First-principles data

formula & space group & functional & result & observed \\
\hline
CsAlSiO$_4$ & F$\bar{4}$3m & HSE & calculated lowest direct bandgap 6.54 eV; ρ$_{calc}$ 3.57 g cm⁻³; E$_{compound}$ − E$_{competing}$ phases 45 meV/atom & - \\
strontium disulfide & I4/mcm & HSE & calculated lowest direct bandgap 3.02 eV & - \\
zirconium trisulfide & P2$_1$/m & HSE & calculated lowest direct bandgap 2.06 eV & smallest direct gap 2.57 eV (ZrSe3 type, single crystal, E perpendicular to b, optical absorption) \\
beryllium carbonate & Cc & r2SCAN+rVV10 & calculated lowest direct bandgap 6.56 eV & - \\
Rb2(N3)Br & I4/mcm & HSE & calculated lowest direct bandgap 5.11 eV & - \\
ThZnPN & P4/nmm & HSE & calculated lowest direct bandgap 1.10 eV & - \\
MgZn$_5$O$_6$ & Cmmm & HSE & calculated lowest direct bandgap 2.96 eV & - \\
AuTe2Br & Cmcm & HSE & calculated lowest direct bandgap 1.00 eV & - \\
SrTiTeO6 & P312 & HSE & calculated lowest direct bandgap 4.49 eV & - \\
TlAgSe & Pnma & HSE & calculated lowest direct bandgap 1.15 eV; ρ$_{calc}$ 8.63 g cm⁻³; E$_{compound}$ − E$_{competing}$ phases 10 meV/atom & density 8.93 g/cm³ (TiNiSi type, X-ray diffraction) \\
CsLaP$_4$O$_{12}$ & P2$_1$ & HSE & calculated lowest direct bandgap 7.18 eV & - \\
CsCd$_4$AsS$_3$ & P3m1 & HSE & calculated lowest direct bandgap 0.16 eV & - \\